First-principles data

Compound & Symmetry & System & Functional & Remark & Result \\
\hline
layer of adsorbed CH$_{3}$C on silicon-terminated NiSi$_{2}$ (111) & - & 1.15 nm² cell & optB88-vdW//rev-vdW-DF2 & not checked against measurements & adsorbate formation energy averaged over the layer, 0.9 nm⁻², with chemical potentials set by CH$_{4}$(g) and H$_{2}$(g) 2.45 eV \\
Zn-doped rocksalt Al$_{0.75}$Sc$_{0.25}$N with 18.8% cation substitution and charge-compensating vacancies on 6.25% of the nitrogen sites & - & stress-free, one quasi-random Al27Sc12Zn9N45 cell & GGA-PBEsol & the same calculation in HSE06 missed its lab check & calculated bandgap energy (counting any defect levels) 0.93 eV \\
MoCl4 adsorbed on Mo(110) precovered with 3.6 C2H5 per nm² & - & 1.12 nm² cell & optB88-vdW//rev-vdW-DF2 & the same calculation in rev-vdW-DF2 missed its lab check on clean surfaces; it may split as it lands & surface binding energy of the adsorbate, E$_{b}$ (negative if bound) -4.64 eV \\
titanium-doped wurtzite ZnO (4.17% of the cation sites) with 4.17% compensating cation vacancies & - & stress-free, one quasi-random Zn44Ti2O48 cell & r²SCAN & not checked against measurements & open-circuit LA velocity along c, v$_{L}$^D 6.08 km s⁻¹ \\
4H-SiC(0001), with one H on each top Si atom & - & etch step (*C)3SiH + F2(g) → (*C)2SiHF + *CF (F2 breaking the Si-C back bond), 0.98 nm² cell & r²SCAN+rVV10 & a ligand bridges two atoms, which the equation doesn't show; on the hexagonally stacked one of this polytype's two terraces & slab HOMO energy vs. vacuum after reaction, with any gas-phase product removed -6.30 eV; lowest unoccupied energy level of the slab relative to vacuum after the reaction step and removal of any gaseous product -3.52 eV; outward dipole difference per cell, μ$_{final}$ − μ$_{initial}$, between the surfaces after and before the step, with any gaseous product desorbed -0.09 e Å \\
hcp Co & P6$_{3}$/mmc & migration of the $\mathrm{Mn_{Co}}$–$\mathrm{Va_{Co}}$ pair, path: the lowest for long-range travel & RPBE & a rival form or path lies close; this method missed its lab check & migration volume (positive if pressure raises the barrier) 3.5 Å^3; rate of change of the diffusion barrier with equibiaxial tensile strain in the (001) plane -20 meV/%; smallest signed change in migration barrier per unit tensile strain over all orientations, uniaxial stress along [100] -36 meV/%; maximum strain derivative of the migration barrier over orientations, uniaxial stress along [100] (tensile strain positive) 51 meV/% \\
alpha-Al2O3 & R-3c & Cu on Al's site, charge +1, spin 1/2, about C1 symmetry, nucleus: O with 1 Cu at 1.86 Å and 3 Al at 1.90 to 2.05 Å, 1.86 Å from the atom with the most spin & HSE & - & oxygen-17 hyperfine interaction tensor eigenvalue closest to zero 3.70 MHz; principal component of A(¹⁷O) with the second-largest magnitude -11.4 MHz; principal component of A(¹⁷O) with the largest absolute value -14.4 MHz; core-polarisation term of the isotropic ¹⁷O HFCC -4.50 MHz \\
the Σ9 (111)/(-1-15)[1-10] asymmetric tilt grain boundary in diamond-cubic C & - & - & r²SCAN & the boundary was relaxed in a higher electronic state & nearest-neighbor C-C distance 1.45 Å \\
O$_{6}$Pb$_{2}$TiZr & R3m & Al in an interstitial position & DD-RSH-CAM & a lower state may be missing; this method missed its lab check on levels & zero-phonon energy for hole capture at a centre of charge +2 3.28 eV; relaxation energy E$_{rel}$ (hole capture, initial charge +2) 1.20 eV; mean phonon energy of the q → q + 1 hole-capture transition with q = +2 81 meV; Huang–Rhys factor (lower bound) for hole capture in the +2 charge state 14.8; classical barrier height E$_{b}$ for nonradiative h⁺ capture at q = +2 0.90 eV; luminescence peak if a centre of charge +2 captures a hole radiatively 2.08 eV \\
AsGa & - & B-vacancy pair ($\mathrm{B_{Ga}}$–$\mathrm{Va_{As}}$), in its lowest form at each charge & HSE & an unsure charge correction & rate of change with pressure of E$_{T}$ − E$_{V}$ for the (+3/+1) level -99 meV/GPa; pressure coefficient of the energy separation from the (+3/+1) level up to the CBM 217 meV/GPa \\
α-quartz SiO2 & P3221 & Y on Si's site, net spin 1 μB at charge 0 and 0 μB at charge -1 & r²SCAN & it has rearranged away from the named sites; such barriers missed their lab check, and real ones can be far lower & Marcus-theory energy barrier to hole capture, initial charge -1 0.05 eV \\
amorphous InGaZnO$_{4}$ generated with a cooling rate of 270 K/ps & - & O atom (bonded to 1 Ga and 3 Zn; 3.20 Å from the defect) at an O vacancy (charge +2; the missing O was bonded to 1 In, 1 Ga and 2 Zn; nearest metals Ga at 2.2 Å, In at 2.4 Å, Zn at 2.7 Å, Zn at 2.9 Å and Ga at 3.3 Å) & HSE06 on r²SCAN geometries & such values missed their lab check; a learned potential made the glass & ¹⁷O quadrupole coupling C_Q (eQV_zz/h) -3.36 MHz \\
gaseous SiH2ClBr & - & name: bromochlorosilane & CCSD(T)//ωB97X-D3(BJ) & - & vertical ionization energy 11.15 eV; first adiabatic ionization energy 10.78 eV \\
gaseous TaF5(C2H4) & - & name: (ethylene)pentafluorotantalum & binary-encounter-Bethe (BEB) theory on Hartree-Fock orbitals with an ωB97M-V threshold & not checked against measurements; Hartree-Fock's electronic state may differ from DFT's & total cross section for ionization by electron impact at 100 eV 11.9 Å²; total cross section for ionization by electron impact at 200 eV 10.9 Å²; total cross section for ionization by electron impact at 500 eV 7.11 Å²; total cross section for ionization by electron impact at 1000 eV 4.51 Å² \\
Al(CH$_{3}$)I$_{2}$* → Al(CH$_{3}$)I* + I* on the Al-terminated Al$_{3}$Ti(110) surface & - & - & r²SCAN+rVV10//rev-vdW-DF2 & this method puts whole depositions too far uphill & reaction energy relative to isolated adsorbed species, without coadsorbate interactions 0.01 eV \\
the aqueous cleavage of the Si-N bond of Si(NH2)3-N(SiH3)2 (a cluster model of silicon nitride) by H2F3⁻ & - & 3 further explicit waters, etchant at 1 mol/L, associative path & LC-ωPBE-D3(BJ)/SMD//B3LYP-D4 & this method missed its lab check; the change with temperature is unreliable; probably overstates the barrier, as another protonated group would leave first; ωB97M-V's Si-N barriers are far below those from measured etch rates & lg(k/s⁻¹) per bond from Eyring theory at 80 °C and c(etchant) = 1 mol/L 1.7 \\
Mn substitutional at the S site of freestanding single-layer 2H-WS$_{2}$ & - & - & r²SCAN+rVV10 & not checked against measurements & formation energy when neutral (from α-Mn and α-S) 3.22 eV \\
clean (110) surface of molybdenum in comparison with amorphous SiO$_{2}$ bearing 4.1 OH per square nanometer & - & initial uptake of (cyclopentadienyl)indium with no inhibitor, precursor at 10 Pa & transition-state theory on optB88-vdW//r²SCAN+rVV10 (no better than guessing on published processes) & r2SCAN+rVV10 missed its lab check on sticking probabilities; first steps on ideal surfaces, not a film's selectivity; one patch of a glass that a learned potential made; the reference surface relaxed to a lower form; the slab has a lower form; this approach missed its lab check on selectivity; uptake on Mo(110) may be too high & log10 of the ratio of the uptake rate on Mo(110) to that on SiO$_{2}$ at 150 °C 0.6; log10 of the ratio of the uptake rate on Mo(110) to that on SiO$_{2}$ at 250 °C 1.0; log10 of the ratio of the uptake rate on Mo(110) to that on SiO$_{2}$ at 350 °C 1.3 \\
gas-phase dissociative ionization e⁻ + Me-amd → CH3NC(CH3)NCH2⁺ + H + 2 e⁻ & - & parent molecule: the neutral radical of the N,N'-dimethylacetamidinato ligand & ωB97M-V//ωB97X-D3(BJ) & not checked against measurements & 0 K thermochemical limit for the reaction 10.10 eV \\
substitutional chlorine impurity (Cl_O) in amorphous In-Ga-Zn-O of composition In:Ga:Zn = 1:3:2 & - & at an O site originally bonded to Ga at 1.82 Å, Ga at 1.88 Å, Zn at 1.94 Å, Fermi level at the conduction band minimum, against ½Cl2 and ½O2 & HISS & a learned potential made the glass; not checked against measurements; one site in one model; the ion has left its site, so it's more like an interstitial near a neutral vacancy & energy required to form the defect in charge state -1 2.92 eV \\
CH$_{3}$F on (1×1)-H/Ru(0001), H at fcc sites & - & coverage 0.99 per nm², intact & r²SCAN+rVV10 & not checked against measurements & adsorption energy, negative when adsorption is favourable -0.22 eV \\
amorphous Ta2O5 with 4.7 OH per nm² & - & etch step *Ta + *OH + HF(g) → *Ta-F + H2O(g) (HF turning OH into H2O), at a site with one Ta that starts bonded to O at 1.88, O at 1.93, O at 1.98, O at 2.01, O at 2.02 and O at 2.14 Å, 1.27 nm² cell & HSE06-D3(BJ)//r²SCAN+rVV10 & not checked against measurements; a better way to the gas may need less; a higher saddle may lie on the way; one patch of a glass that a learned potential made; the saddle covers only a later part of the step; the surface is metastable, as it has a lower form & effective activation energy E$_{a}$,eff (largest rise from any state to any subsequent state, desorption included) 1.33 eV \\
NiSi & Pnma & free-standing 0.67 nm thick (010) film, 4 atomic layers, with 3.5 O atoms/nm² adsorbed in an ordered layer on the top face & RPBE on rescaled r²SCAN geometries & not checked against measurements & oxygen adsorption energy ΔE$_{ads}$ per adatom (referenced to ½ O$_{2}$, negative if favorable, without zero-point correction) -3.26 eV \\
Li and Hf co-doped wurtzite AlN (4.17% and 8.33% of cation sites, respectively) & - & stress-free, one quasi-random Al42Hf4Li2N48 cell, single domain & HSE & not checked against measurements & elastic constant C$_{11}$ 355 GPa; elastic constant C$_{12}$ 136 GPa; elastic constant C$_{13}$ 116 GPa; elastic constant C$_{33}$ 307 GPa; elastic constant C$_{44}$ 110 GPa \\